First-principles data

Crystal, System, Method, Remark, Result
second intermediate in the aqueous cleavage of the Si-C bond of SiF3-CH3 (a cluster model of a low-k organosilicate) by F⁻, "1 further explicit water, etchant at 1 mol/L, associative path; at this point: adduct", ωB97M-V/SMD//B3LYP-D4, -, Wiberg bond index of the Si–C bond to the leaving group 0.73; IAO net charge q(Si) of the central atom 1.92 e; IAO partial charge of the leaving carbon atom -0.93 e; Si–O Wiberg index for the newly created bond 0.19
"intermediate in the aqueous cleavage of the Si-C bond of Si(OH)3-CH2OH (a cluster model of a low-k film, as made or after a plasma) by HF", "3 further explicit waters, etchant at 1 mol/L, associative path; at this point: adduct", ωB97M-V/SMD//B3LYP-D4, -, Wiberg bond index of the Si–C bond to the leaving group 0.75; IAO net charge q(Si) of the central atom 1.82 e; IAO partial charge of the leaving carbon atom -0.48 e; Si–F Wiberg index for the newly created bond 0.51
the second transition state in the aqueous cleavage of the Si-C bond of Si(OH)2F-CH3 (a cluster model of a low-k organosilicate) by F⁻, "3 further explicit waters, etchant at 1 mol/L, associative path; at this point: Si-C breaks and 2 H transfers", ωB97M-V/SMD//B3LYP-D4, -, Wiberg bond index of the Si–C bond to the leaving group 0.24; IAO net charge q(Si) of the central atom 1.96 e; IAO partial charge of the leaving carbon atom -0.98 e
the second transition state in the aqueous cleavage of the Si-C bond of Si(OH)3-CH2SiH3 (a cluster model of SiC or SiCO) by F⁻, "4 further explicit waters, etchant at 1 mol/L, associative path; at this point: Si-C breaks and H transfer", ωB97M-V/SMD//B3LYP-D4, -, Wiberg bond index of the Si–C bond to the leaving group 0.15; IAO net charge q(Si) of the central atom 1.95 e; IAO partial charge of the leaving carbon atom -1.22 e
second transition state in the aqueous oxidation of the Si-C bond of SiF3-CH3 (a cluster model of a low-k organosilicate) by peracetic acid, "3 further explicit waters, etchant at 1 mol/L, multistep oxidation; at this point: C-O forms, Si-C breaks and O-O breaks", ωB97M-V/SMD//B3LYP-D4, "probably too high, as this functional overestimates saddles with a long O-O bond", Wiberg bond index of the Si–C bond to the leaving group 0.49; IAO net charge q(Si) of the central atom 1.90 e; IAO partial charge of the leaving carbon atom -0.79 e
second transition state in the aqueous cleavage of the Si-C bond of Si(CH2SiH3)2F-CH2SiH3 (a cluster model of SiC or SiCO) by F⁻, "3 further explicit waters, etchant at 1 mol/L, associative path; at this point: Si-C breaks and 2 H transfers", ωB97M-V/SMD//B3LYP-D4, -, Wiberg bond index of the Si–C bond to the leaving group 0.13; IAO net charge q(Si) of the central atom 1.77 e; IAO partial charge of the leaving carbon atom -1.20 e
intermediate in the aqueous cleavage of the Si-C bond of SiF3-CH3 (a cluster model of a low-k organosilicate) by water, "1 further explicit water, in pure water, associative path; at this point: adduct", ωB97M-V/SMD//B3LYP-D4, -, Wiberg bond index of the Si–C bond to the leaving group 0.78; IAO net charge q(Si) of the central atom 1.89 e; IAO partial charge of the leaving carbon atom -0.93 e
second transition state in the aqueous cleavage of the Si-C bond of Si(OH)3-CH(SiH3)2 (a cluster model of SiC or SiCO) by HF, "3 further explicit waters, etchant at 1 mol/L, associative path; at this point: Si-C breaks and 2 H transfers", ωB97M-V/SMD//B3LYP-D4, -, Wiberg bond index of the Si–C bond to the leaving group 0.13; IAO net charge q(Si) of the central atom 1.97 e; IAO partial charge of the leaving carbon atom -1.39 e
"intermediate in the aqueous cleavage of the Si-C bond of Si(OH)3-CH2OH (a cluster model of a low-k film, as made or after a plasma) by HF2⁻", "3 further explicit waters, etchant at 1 mol/L, associative path; at this point: adduct", ωB97M-V/SMD//B3LYP-D4, -, Wiberg bond index of the Si–C bond to the leaving group 0.73; IAO net charge q(Si) of the central atom 1.80 e; IAO partial charge of the leaving carbon atom -0.48 e; Si–F Wiberg index for the newly created bond 0.44
intermediate in the aqueous cleavage of the Si-C bond of SiF3-CH3 (a cluster model of a low-k organosilicate) by OH⁻, "no further explicit waters, etchant at 1 mol/L, associative path; at this point: adduct", ωB97M-V/SMD//B3LYP-D4, -, Wiberg bond index of the Si–C bond to the leaving group 0.76; IAO net charge q(Si) of the central atom 1.91 e; IAO partial charge of the leaving carbon atom -0.95 e; Si–O Wiberg index for the newly created bond 0.71
"intermediate in the aqueous cleavage of the Si-C bond of SiF-CH2 at a corner of the cage Si4(CH2)6, whose other corners bear H (a cluster model of SiC) by HF2⁻", "3 further explicit waters, etchant at 1 mol/L, associative path; at this point: adduct", ωB97M-V/SMD//B3LYP-D4, -, Wiberg bond index of the Si–C bond to the leaving group 0.69; IAO net charge q(Si) of the central atom 1.61 e; IAO partial charge of the leaving carbon atom -1.10 e
"second transition state in the aqueous cleavage of the Si-C bond of SiF-CH2 at a corner of the cage Si4(CH2)6, whose other corners bear H (a cluster model of SiC) by OH⁻", "3 further explicit waters, etchant at 1 mol/L, associative path; at this point: Si-C breaks and H transfer", ωB97M-V/SMD//B3LYP-D4, -, Wiberg bond index of the Si–C bond to the leaving group 0.17; IAO net charge q(Si) of the central atom 1.71 e; IAO partial charge of the leaving carbon atom -1.23 e
intermediate in the aqueous cleavage of the Si-C bond of SiF3-CH3 (a cluster model of a low-k organosilicate) by acid hydrolysis with H3O⁺, "1 further explicit water, etchant at 1 mol/L, associative path; at this point: adduct", ωB97M-V/SMD//B3LYP-D4, -, Wiberg bond index of the Si–C bond to the leaving group 0.83; IAO net charge q(Si) of the central atom 1.95 e; IAO partial charge of the leaving carbon atom -0.94 e; Si–O Wiberg index for the newly created bond 0.31
intermediate in the aqueous oxidation of the Si-C bond of Si(OSiH3)3-CH3 (a cluster model of a low-k organosilicate) by H2O2, "3 further explicit waters, etchant at 1 mol/L, multistep oxidation; at this point: adduct", ωB97M-V/SMD//B3LYP-D4, -, Wiberg bond index of the Si–C bond to the leaving group 0.78; IAO net charge q(Si) of the central atom 1.75 e; IAO partial charge of the leaving carbon atom -0.90 e
second transition state in the aqueous cleavage of the Si-C bond of Si(OSiH3)(OH)2-CH3 (a cluster model of a low-k organosilicate) by HF, "3 further explicit waters, etchant at 1 mol/L, associative path; at this point: Si-C breaks and 3 H transfers", ωB97M-V/SMD//B3LYP-D4, -, Wiberg bond index of the Si–C bond to the leaving group 0.43; IAO net charge q(Si) of the central atom 1.87 e; IAO partial charge of the leaving carbon atom -0.88 e
the second transition state in the aqueous cleavage of the Si-C bond of Si(OH)3-CH2SiH3 (a cluster model of SiC or SiCO) by acid hydrolysis with H3O⁺, "6 further explicit waters, etchant at 1 mol/L, direct path with no adduct; at this point: Si-O forms and Si-C breaks", ωB97M-V/SMD//B3LYP-D4, -, Wiberg bond index of the Si–C bond to the leaving group 0.21; IAO net charge q(Si) of the central atom 1.95 e; IAO partial charge of the leaving carbon atom -0.96 e; Wiberg bond order (WBO) of the forming silicon–oxygen bond 0.05
first transition state in the aqueous cleavage of the Si-C bond of SiF3-CH(SiH3)2 (a cluster model of SiC or SiCO) by acid hydrolysis with H3O⁺, "3 further explicit waters, etchant at 1 mol/L, associative path; at this point: Si-O forms and 2 H transfers", ωB97M-V/SMD//B3LYP-D4, -, Wiberg bond index of the Si–C bond to the leaving group 0.75; IAO net charge q(Si) of the central atom 1.92 e; IAO partial charge of the leaving carbon atom -1.30 e; Wiberg bond order (WBO) of the forming silicon–oxygen bond 0.41
first transition state in the aqueous cleavage of the Si-C bond of Si(OSiH3)3-CH3 (a cluster model of a low-k organosilicate) by water (helped by ethylenediamine), "3 further explicit waters, etchant at 1 mol/L, associative path; at this point: Si-O forms and H transfer", ωB97M-V/SMD//B3LYP-D4, -, Wiberg bond index of the Si–C bond to the leaving group 0.80; IAO net charge q(Si) of the central atom 1.76 e; IAO partial charge of the leaving carbon atom -0.91 e; Wiberg bond order (WBO) of the forming silicon–oxygen bond 0.30
"second transition state in the aqueous cleavage of the Si-C bond of Si(OH)3-C≡CH (a cluster model of a low-k film, as made or after a plasma) by water", "3 further explicit waters, in pure water, associative path; at this point: Si-C breaks and 2 H transfers", ωB97M-V/SMD//B3LYP-D4, -, Wiberg bond index of the Si–C bond to the leaving group 0.22; IAO net charge q(Si) of the central atom 1.88 e; IAO partial charge of the leaving carbon atom -0.55 e
first transition state in the aqueous oxidation of the Si-C bond of Si(OH)3-CH3 (a cluster model of a low-k organosilicate) by H2O2, "3 further explicit waters, etchant at 1 mol/L, multistep oxidation; at this point: Si-O forms and 2 H transfers", ωB97M-V/SMD//B3LYP-D4, -, Wiberg bond index of the Si–C bond to the leaving group 0.75; IAO net charge q(Si) of the central atom 1.78 e; IAO partial charge of the leaving carbon atom -0.93 e; Wiberg bond order (WBO) of the forming silicon–oxygen bond 0.39
first transition state in the aqueous cleavage of the Si-C bond of Si(CH3)3-CH3 (a cluster model of a low-k organosilicate) by water, "3 further explicit waters, in pure water, dissociative path; at this point: Si-C breaks and H transfer", ωB97M-V/SMD//B3LYP-D4, -, Wiberg bond index of the Si–C bond to the leaving group 0.27; IAO net charge q(Si) of the central atom 1.54 e; IAO partial charge of the leaving carbon atom -0.75 e
"second transition state in the aqueous cleavage of the Si-C bond of Si(OH)3-C≡CH (a cluster model of a low-k film, as made or after a plasma) by F⁻", "3 further explicit waters, etchant at 1 mol/L, associative path; at this point: Si-C breaks", ωB97M-V/SMD//B3LYP-D4, -, Wiberg bond index of the Si–C bond to the leaving group 0.20; IAO net charge q(Si) of the central atom 1.93 e; IAO partial charge of the leaving carbon atom -0.56 e
intermediate in the aqueous oxidation of the Si-C bond of SiF3-CH3 (a cluster model of a low-k organosilicate) by HO2⁻, "3 further explicit waters, etchant at 1 mol/L, multistep oxidation; at this point: adduct", ωB97M-V/SMD//B3LYP-D4, -, Wiberg bond index of the Si–C bond to the leaving group 0.77; IAO net charge q(Si) of the central atom 1.90 e; IAO partial charge of the leaving carbon atom -0.94 e; Si–O Wiberg index for the newly created bond 0.62
intermediate in the aqueous oxidation of the Si-C bond of SiF3-CH3 (a cluster model of a low-k organosilicate) by H2O2 with F⁻, "3 further explicit waters, etchant at 1 mol/L, its parts already together, multistep oxidation; at this point: adduct", ωB97M-V/SMD//B3LYP-D4, -, Wiberg bond index of the Si–C bond to the leaving group 0.78; IAO net charge q(Si) of the central atom 1.90 e; IAO partial charge of the leaving carbon atom -0.94 e; Si–O Wiberg index for the newly created bond 0.66